According to r²SCAN, Ba2Ag3In6 (P-62m) has an imaginary part of the interband dielectric function at 0.5 eV of 65, an imaginary part of the interband dielectric function at 0.75 eV of 72, an imaginary part of the interband dielectric function at 1 eV of 50, an imaginary part of the interband dielectric function at 1.25 eV of 33, an imaginary part of the interband dielectric function at 1.5 eV of 23 and an imaginary part of the interband dielectric function at 2 eV of 17. At the r²SCAN level, TiZnAl6 (P4/mmm) shows an imaginary part of the interband dielectric function at 0.5 eV of 122, an imaginary part of the interband dielectric function at 0.75 eV of 63, an imaginary part of the interband dielectric function at 1 eV of 61, an imaginary part of the interband dielectric function at 1.25 eV of 71, an imaginary part of the interband dielectric function at 1.5 eV of 61 and an imaginary part of the interband dielectric function at 2 eV of 42. According to r²SCAN, DyCuSb2 (P4/nmm) has an imaginary part of the interband dielectric function at 3 eV of 19 and an imaginary part of the interband dielectric function at 5 eV of 8.7. At the r²SCAN level, Rh2TaV (P4/mmm, #123) shows an imaginary part of the interband dielectric function at 0.5 eV of 74, an imaginary part of the interband dielectric function at 0.75 eV of 44, an imaginary part of the interband dielectric function at 1 eV of 35, an imaginary part of the interband dielectric function at 1.25 eV of 37, an imaginary part of the interband dielectric function at 1.5 eV of 34 and an imaginary part of the interband dielectric function at 2 eV of 27. According to r²SCAN, La2NiSr (R3m, #160) has an imaginary part of the interband dielectric function at 3 eV of 9.1 and an imaginary part of the interband dielectric function at 5 eV of 2.6. At the r²SCAN level, InNaO8Pd6 (Pm-3, #200) shows an imaginary part of the interband dielectric function at 3 eV of 9.6 and an imaginary part of the interband dielectric function at 5 eV of 4.8. At the r²SCAN level, AlCu2Yb2 (Immm, #71) shows an imaginary part of the interband dielectric function at 3 eV of 4.9 and an imaginary part of the interband dielectric function at 5 eV of 5.3. According to r²SCAN, As2Hf3Mo3P (P-62m, #189) has an imaginary part of the interband dielectric function at 0.5 eV of 31, an imaginary part of the interband dielectric function at 0.75 eV of 24, an imaginary part of the interband dielectric function at 1 eV of 22, an imaginary part of the interband dielectric function at 1.25 eV of 14, an imaginary part of the interband dielectric function at 1.5 eV of 14 and an imaginary part of the interband dielectric function at 2 eV of 20.